Computed values

Q: What does RPBE//rev-vdW-DF2 give for the reaction Rh(acac)(cod)* → Rh(cyclo[CCH2CH2CHCHCH2CH2CH])(acac)* + H* on Rh(211) precovered with 1.1 acac per nm² (1.78 nm² cell, acac: acetylacetonate, cod: 1,5-cyclooctadiene) (remark: the clean surface was searched harder than the layer)?
A: The energy of the transition state less that on the clean surface, both relative to the gas is 0.53 eV.

Task: estimate the rev-vdW-DF2 result for CH3CH(CH3)OH* → CH3CH(CH3)O* + H* on ethylbenzene-precovered Mo(110) (1.7 molecules/nm²) (1.75 nm² cell, PhEt: ethylbenzene) (remark: this method missed its lab check on clean surfaces' barriers; the search may have missed a lower arrangement of the layer; the clean surface's cell may differ in width).
Answer: energy of the transition state less that on the clean surface, both relative to the gas 0.18 eV

Q: What does RPBE//rev-vdW-DF2 give for the reaction Ir(cod)(Cp)* → Ir(cyclo[CCH2CH2CHCHCH2CH2CH])(Cp)* + H* on Ir(111) precovered with 5.6 NH per nm² (1.61 nm² cell, cod: 1,5-cyclooctadiene) (remark: the layer has a lower arrangement that the search missed; the layer rearranges into a higher form than its reference, and a lower one may exist; the search may have missed a lower arrangement of the layer; it binds differently on the clean surface)?
A: The energy of the transition state less that on the clean surface, both relative to the gas is 0.38 eV.